First-principles data

- Ga vacancy near the interface of Al2O3 on GaN(0001), 3.4 Å into the GaN from interface 1, the Ga face, (0001), of GaN against Al2O3, at a site bonded to 4 N: HSE06 (remark: one site in one model; shallow levels aren't counted; the defect moves or rebonds away from this site; includes a wider rearrangement of the stack) q(EF = E_VBM), GaN 4 e, stable charge state at the CBM of GaN -3 e
- a Ga dangling bond (backed by three N) near the interface of SiO2 on the polar faces of GaN, 0.6 Å into the GaN from interface 1, the Ga face, (0001), of GaN against SiO2: TASK (remark: one site in one model; shallow levels aren't counted) q(EF = E_VBM), GaN 1 e, stable charge state at the CBM of GaN 0.00 e